With r2SCAN meta-GGA, we obtain for urusovite (CuAlO(AsO4)) a F_vib including zero-point energy at 50 K of 80 meV per atom, a F_vib including zero-point energy at 100 K of 79 meV per atom, a F_vib including zero-point energy at 200 K of 71 meV per atom, a F_vib including zero-point energy at 298 K of 56 meV per atom, a F_vib including zero-point energy at 600 K of -23 meV per atom and a F_vib including zero-point energy at 1000 K of -180 meV per atom.
Calculations on holes in chalcopyrite CdSiAs2 (space group I-42d) with r2SCAN+SOC yield a maximum PF/τ at 300 K with a Seebeck coefficient of at least 100 μV/K in magnitude of 7.6 ×10¹⁰ W/(m K² s).
With r2SCAN meta-GGA, we obtain for sodium gold fluoride (NaAuF4) (space group I4/mcm, tetragonal) (at a temperature of 300 K) a median MFP of heat-carrying phonons of 8.7 nm, a v_median of heat-carrying phonons of 1.7 km s⁻¹ and a τ_median of heat-conducting phonons of 4.8 ps.
Calculations on BiScSe3 (space group R3m) with r2SCAN+rVV10 (remark: without LO-TO splitting) yield a top zone-centre optical mode of 265 1/cm.